| formula | case | functional | remark | result |
|---|---|---|---|---|
| ferroelectric orthorhombic hafnia | scandium–fluorine complex (Sc$_\text{Hf}$–F$_\text{O}$), charge +1, spin 1/2, on the O site with 3 Hf at a mean 2.10 Å, about C1 symmetry, nucleus: Hf with 7 O at 2.09 to 2.21 Å, 2.14 Å from the atom with the most spin | r²SCAN on HSE06 geometries | a lower, rearranged state exists; the electron may be partly the host's own; the isotropic part lacks core polarization | isotropic ¹⁷⁷Hf hyperfine coupling a -19.6 MHz; axial ¹⁷⁷Hf hyperfine coupling b (A∥ = a + 2b) -0.73 MHz |
| polar Pca2₁ phase of HfO$_2$ with 6.25 cat.% La and 6.25 cat.% Ta | (001) film, in-plane biaxial strain 0%, a single quasi-random Hf$_{28}$La$_2$Ta$_2$O$_{64}$ configuration | r²SCAN+rVV10 | - | mean polar displacement of the anions from their fluorite sites 0.279 Å |